Computed values

r2SCAN + SOC gives CaMgS2 (R-3m) an electronic band gap at the r2SCAN+SOC level of 3.19 eV.
r2SCAN + SOC gives Cs₄CaBr₆ (cesium calcium bromide) (R3̄c) an electronic band gap at the r2SCAN+SOC level of 4.87 eV.
r2SCAN + SOC predicts that SbF4 (P21/c) has an electronic band gap at the r2SCAN+SOC level of 4.07 eV.
r2SCAN + SOC predicts that KLiCrO₄ (potassium lithium chromium oxide) (Pna2₁) has an electronic band gap at the r2SCAN+SOC level of 3.12 eV.